Q: What does hybrid DFT (HSE06) give for the (100) surface of Ag2AuVS4 [I-42m] (5.5 Å film)?
A: The theoretical band gap E_g is 1.7 eV.

Task: estimate the DFT (r2SCAN) result for the (1 1 0) surface plane of tetragonal Hf₂NiAg₃ [No. 99] (7.2-Å-thick slab) (remark: doubtful: it includes the strain energy of another functional's geometry).
Answer: surface energy per unit area 1.5 J m-2

Task: estimate the DFT (r2SCAN) result for the neutral Cu vacancy (next to 12 Cu) in cubic Cu₇Si [No. 225] (32-atom supercell).
Answer: average outward displacement of the defect's nearest neighbors -0.022 Å and maximum host-atom displacement 0.022 Å

Q: What does MS-PBEl give for Lu substituting for Pd (site 1 of 2) in D022 Pd₃In (4.17% Lu-doped)?
A: The DOS near E_F (about ±0.4 eV) is 0.450 states/eV per atom.

Q: What does HSE06+D3(BJ) give for As substituting for Te (site 5 of 5) in trigonal HfTi₄Te₁₀ [No. 164] (substituted fraction x = 1/30) (remark: doubtful: it includes the strain energy of another functional's geometry)?
A: The substitution energy is 0.8 eV.

Task: estimate the HSE06+D3(BJ) result for the neutral S vacancy (site 1 of 10) in rhombohedral Nb₄MoS₁₀ [No. 160] (vs. pure elements, 45 atoms/cell) (remark: doubtful: it includes the strain energy of another functional's geometry).
Answer: E_f 2.7 eV

Q: What does DFT (PBEsol) give for the neutral Y vacancy in tetragonal YAlGe [No. 139] (vs. pure elements, 30 atoms/cell) (remark: doubtful)?
A: The E_f is 3.0 eV.

Task: estimate the DFT (PBEsol) result for the (1 1 0) surface plane of tetragonal HfNbIn [No. 107] (17.5-Å-thick slab).
Answer: surface energy per unit area 1.8 J m-2

Task: estimate the DFT (PBEsol) result for the (0 1 0) surface plane of orthorhombic WMo [No. 67] (4.5-Å-thick slab).
Answer: surface energy per unit area 3.2 J m-2

Q: What does DFT (r2SCAN) give for Ag substituting for Cu (site 2 of 2) in tetragonal Cu₃SbTe₄ [No. 121] (substituted fraction x = 1/12)?
A: The substitution energy is 0.2 eV.

Task: estimate the PBEsol+DMFT result for monoclinic KFeCl₃ [No. 12].
Answer: largest paramagnetic-state d-shell local moment at long times 3.819 Bohr magnetons and largest instantaneous d-shell magnetic moment 3.844 Bohr magnetons

Task: estimate the DFT (r2SCAN) result for the (110) surface of VCrRuGa [F-43m] (4.2 Å film) (remark: doubtful).
Answer: work function φ 4.8 eV